DFT results

Sr6Ru2ZnO12 (C2/m), +1.5% biaxial strain in the (001) plane / PET-OMat-S (machine-learned potential) / energy relative to the unstrained cell: 2.795 meV/atom / mean in-plane stress, positive in tension: 2.067 GPa
orthorhombic Ni₂Hf₃Si₃ (Cmcm, no. 63), +1.6% biaxial strain in the (010) plane / SevenNet-0 (machine-learned potential) / energy relative to the unstrained cell: 3.097 meV/atom / mean in-plane stress, positive in tension: 1.987 GPa
monoclinic AlGeSiO₆ (P2, no. 3), +1.6% biaxial strain in the (001) plane, other dimensions held / PET-OMAD-S (machine-learned potential) / energy relative to the unstrained cell: 5.066 meV/atom / mean in-plane stress, positive in tension: 3.113 GPa
In3PAsSb (P3m1), +1.5% shear strain between [1-100] and [0001] / PBEsol / energy relative to the unstrained cell: 0.444 meV/atom / shear stress: 0.327 GPa